Computed values

crystal; case; functional; remark; result
gaseous HfCl3(dmp)⁻; doublet, anion of: trichloro(3-dimethylaminopropyl)hafnium; ωB97X-D3(BJ); -; zero-point energy 4.658 eV
gaseous Sb(CF3)Cl2; name: dichloro(trifluoromethyl)antimony; ωB97X-D3(BJ); -; "zero-point energy 0.442 eV; lowest harmonic wavenumber ν̃_min 34 1/cm; highest vibrational frequency in the harmonic approximation 1203 1/cm"
gaseous Al(O2CH)3; name: tris(formato)aluminium; ωB97X-D3(BJ); -; zero-point energy 2.058 eV
gaseous GaF(OH)⁻; singlet, anion of: fluoro(hydroxo)gallium; ωB97X-D3(BJ); -; zero-point energy 0.386 eV
gaseous IrF6⁺; triplet, cation of: iridium hexafluoride; ωB97X-D3(BJ); -; "zero-point energy 0.428 eV; lowest harmonic wavenumber ν̃_min 160 1/cm; highest vibrational frequency in the harmonic approximation 808 1/cm"
gaseous NEt⁻; doublet, anion of: ethylnitrene; ωB97X-D3(BJ); -; "zero-point energy 1.716 eV; lowest harmonic wavenumber ν̃_min 252 1/cm; highest vibrational frequency in the harmonic approximation 3096 1/cm"
gaseous HfEt(NMe2)3⁺; doublet, rearranged, cation of: tris(dimethylamido)(ethyl)hafnium; ωB97X-D3(BJ); -; zero-point energy 8.403 eV
gaseous Ni(O2CH)⁺; triplet, cation of: (formato)nickel; ωB97X-D3(BJ); -; "zero-point energy 0.653 eV; lowest harmonic wavenumber ν̃_min 362 1/cm; highest vibrational frequency in the harmonic approximation 3179 1/cm"
gaseous BFBr2⁺; doublet, cation of: dibromofluoroborane; ωB97X-D3(BJ); -; zero-point energy 0.215 eV
gaseous Mg(CF3)2⁻; doublet, anion of: bis(trifluoromethyl)magnesium; ωB97X-D3(BJ); -; zero-point energy 0.662 eV
gaseous FeCpCl(CO); name: carbonylchloro(cyclopentadienyl)iron; ωB97X-D3(BJ); a ground state's spin is unsure; zero-point energy 2.575 eV
gaseous Mo(Me-amd)2⁺; quartet, cation of: bis(N,N'-dimethylacetamidinato)molybdenum; ωB97X-D3(BJ); -; zero-point energy 7.200 eV
gaseous GeCl2(PH3)⁻; doublet, in loosely held pieces, anion of: dichloro(phosphine)germanium; ωB97X-D3(BJ); -; "zero-point energy 0.747 eV; lowest harmonic wavenumber ν̃_min 39 1/cm; highest vibrational frequency in the harmonic approximation 2489 1/cm"
gaseous RuBr(CO)2⁻; singlet, anion of: bromodicarbonylruthenium; ωB97X-D3(BJ); -; "zero-point energy 0.477 eV; lowest harmonic wavenumber ν̃_min 30 1/cm; highest vibrational frequency in the harmonic approximation 2022 1/cm"
gaseous ClCO⁺; singlet, cation of: chloroformyl radical; ωB97X-D3(BJ); -; zero-point energy 0.261 eV
gaseous ScH3; name: scandium trihydride; ωB97X-D3(BJ); -; zero-point energy 0.381 eV
gaseous MnH(CO)5⁻; doublet, anion of: pentacarbonylhydridomanganese; ωB97X-D3(BJ); -; zero-point energy 1.315 eV
gaseous Ni(CO)2⁺; doublet, cation of: dicarbonylnickel; ωB97X-D3(BJ); -; "zero-point energy 0.425 eV; lowest harmonic wavenumber ν̃_min 64 1/cm; highest vibrational frequency in the harmonic approximation 2351 1/cm"
gaseous Pt(MeCp)Me⁻; doublet, rearranged, anion of: methyl(methylcyclopentadienyl)platinum; ωB97X-D3(BJ); -; zero-point energy 3.917 eV
gaseous TiCp(NMe2)3⁺; doublet, cation of: (cyclopentadienyl)tris(dimethylamido)titanium; ωB97X-D3(BJ); -; zero-point energy 9.088 eV
gaseous TaCl5(NMe3)⁻; doublet, anion of: pentachloro(trimethylamine)tantalum; ωB97X-D3(BJ); -; zero-point energy 3.558 eV
gaseous TiClBr2⁺; singlet, cation of: dibromochlorotitanium; ωB97X-D3(BJ); -; zero-point energy 0.106 eV
gaseous Rh(C2H4)2; name: bis(ethylene)rhodium; ωB97X-D3(BJ); -; zero-point energy 2.910 eV
gaseous CrOF2⁺; doublet, cation of: difluorooxochromium; ωB97X-D3(BJ); -; zero-point energy 0.230 eV
gaseous SiMeBr⁺; doublet, cation of: bromo(methyl)silicon; ωB97X-D3(BJ); -; "zero-point energy 1.012 eV; lowest harmonic wavenumber ν̃_min 76 1/cm; highest vibrational frequency in the harmonic approximation 3184 1/cm"
gaseous AlMe2(NiPr2)⁺; doublet, cation of: (diisopropylamido)dimethylaluminium; ωB97X-D3(BJ); -; zero-point energy 7.274 eV
gaseous B(OH); name: hydroxoboron; ωB97X-D3(BJ); -; zero-point energy 0.364 eV
gaseous Sb(OH); name: hydroxoantimony; ωB97X-D3(BJ); -; zero-point energy 0.330 eV
gaseous SiH3(OAc)⁻; doublet, anion of: (acetato)silane; ωB97X-D3(BJ); the ion is at best metastable; zero-point energy 2.039 eV
gaseous Pt(OAc)2⁻; doublet, anion of: bis(acetato)platinum; ωB97X-D3(BJ); -; zero-point energy 2.768 eV
gaseous GaF(OH); name: fluoro(hydroxo)gallium; ωB97X-D3(BJ); -; zero-point energy 0.405 eV
gaseous NiCl2(OH2); name: aquadichloronickel; ωB97X-D3(BJ); -; "zero-point energy 0.752 eV; lowest harmonic wavenumber ν̃_min 69 1/cm; highest vibrational frequency in the harmonic approximation 3903 1/cm"